| formula | space group | theory | remark | result |
|---|---|---|---|---|
| AlB3N4 | #44 | GFN1-xTB (tight binding) | doubtful: it relaxed to a cell whose proportions differ from the given one's by over 8% | volume per atom 12 Å³ per atom |
| Mg2SiGeO6 | #146 | PBE | - | formation energy -2.4 eV per atom |